Simulation summary

Q: What does GGA-PBEsol give for a vacancy of Co in Co in Fm-3m?
A: The change in total magnetic moment due to the defect is -1.1 Bohr magnetons.

Task: estimate the RPBE result for a monovacancy (V_Fe) in bcc iron in Im-3m (in the lowest form on its migration path).
Answer: change in total magnetic moment due to the defect 0.2 Bohr magnetons